Calculated properties

the In<sub>0.3125</sub>Al<sub>0.6875</sub>As<sub>0.875</sub>P<sub>0.125</sub>/In<sub>0.5</sub>Al<sub>0.5</sub>As<sub>0.375</sub>P<sub>0.625</sub> heterojunction, coherently strained to (001)-oriented InP was studied in HSE06 + spin-orbit coupling, where its hole barrier from the first layer into the second equals 0.110 eV and its calculated first layer's gap equals 1.76 eV.
the cubic Pt (110)/monoclinic Nb<sub>2</sub>Se<sub>3</sub> (10-1) interface was studied in r²SCAN+rVV10, where its work of separation equals 1.73 J/m², its shortest distance across equals 2.34 Å and its contact potential equals 0.608 eV.
the cubic ZnSe (110)/tetragonal SrBr<sub>2</sub> (001) interface was studied in r²SCAN+rVV10, where its work of separation equals 0.336 J/m², its shortest distance across equals 2.44 Å and its interface dipole equals 0.00146 eV.
trigonal MgCl<sub>2</sub> (0001) deposited on hexagonal ZnO (10-10) was studied in r²SCAN+rVV10 with HSE06 band edges, where its valence offset (film less substrate) equals -2.12 eV and its conduction offset (film less substrate) equals 2.36 eV.
a film of Ti<sub>3</sub>SiC<sub>2</sub> on GaP (110) was studied in r²SCAN, where its interface energy equals -0.765 J/m².
a 4H-SiC channel with an amorphous BLaO<sub>3</sub> dielectric was studied in r²SCAN (remark: a learned potential made the glass), where its insulator density equals 4.72 g/cm³ and its insulator's optical permittivity equals 3.30.
the NaTa<sub>0.25</sub>Sb<sub>0.75</sub>O<sub>3</sub>/AgNbO<sub>3</sub> heterojunction, coherently strained to (001)-oriented GdScO<sub>3</sub> was studied in a dielectric-dependent hybrid + spin-orbit coupling, where its hole barrier from the first layer into the second equals -1.30 eV, its calculated first layer's gap equals 3.91 eV and its calculated second layer's gap equals 2.27 eV.
Within r²SCAN+rVV10 with HSE06 band edges, cubic NaI (100) deposited on cubic RuTe<sub>2</sub> (100) is found to have a valence offset (film less substrate) of -1.42 eV and a conduction offset (film less substrate) of 2.35 eV.